compound; symmetry; case; method; result
Sn9Si7; P3m1; -1.5% biaxial strain in the (0001) plane; MACE-MPA-0 (machine-learned potential); "energy relative to the unstrained cell 3.436 meV/atom; mean in-plane stress, positive in tension -1.285 GPa"
Ti4Al3; P6/mmm; -1% uniaxial strain along [11-20]; SevenNet-0 (machine-learned potential); "energy relative to the unstrained cell 0.504 meV/atom; uniaxial stress, positive in tension -0.971 GPa"
La4N2O3; No. 12; biaxially strained by +2.4% in the (001) plane; SevenNet-l3i5 (machine-learned potential); "energy relative to the unstrained cell 8.726 meV/atom; mean in-plane stress, positive in tension 2.828 GPa"
Ca4Mg4Si3Ge; No. 107; biaxially strained by +0.5% in the (001) plane; SOGGA11; "energy relative to the unstrained cell 0.213 meV/atom; mean in-plane stress, positive in tension 0.388 GPa"
zincite (ZnO); -; biaxially strained by -2.4% in the (10-10) plane; Tersoff (force field); "energy relative to the unstrained cell 6.815 meV/atom; mean in-plane stress, positive in tension -3.412 GPa"
K2TaAlO6; Fm-3m; -1.5% uniaxial strain along [001]; PET-OMat-S (machine-learned potential); "energy relative to the unstrained cell 1.910 meV/atom; uniaxial stress, positive in tension -3.377 GPa"
InGa3Tl4Se8; P3m1; +1% biaxial strain in the (0001) plane, other dimensions held; rev-vdW-DF2; "energy relative to the unstrained cell 1.232 meV/atom; mean in-plane stress, positive in tension 0.751 GPa"
ZrSe3; No. 11; +3% (001) biaxial strain, out-of-plane dimension fixed; GFN1-xTB (tight binding); "energy relative to the unstrained cell 15.62 meV/atom; mean in-plane stress, positive in tension 3.498 GPa"
Ta3Pd2; No. 139; +3% (100) biaxial strain, out-of-plane dimension fixed; EAM (force field); "energy relative to the unstrained cell 32.31 meV/atom; mean in-plane stress, positive in tension 9.431 GPa"
CdHg2S2Se; R3m; -1.5% biaxial strain in the (0001) plane; WC; "energy relative to the unstrained cell 3.267 meV/atom; mean in-plane stress, positive in tension -1.292 GPa"
UPd5Al2; No. 139; +2.25% (110) biaxial strain, out-of-plane dimension fixed; MACE-MPA-0 (machine-learned potential); "energy relative to the unstrained cell 14.35 meV/atom; mean in-plane stress, positive in tension 5.949 GPa"
Pb5SSe4; No. 12; biaxially strained by +1% in the (001) plane; PET-MAD-S 1.6 (machine-learned potential); "energy relative to the unstrained cell 1.473 meV/atom; mean in-plane stress, positive in tension 0.804 GPa"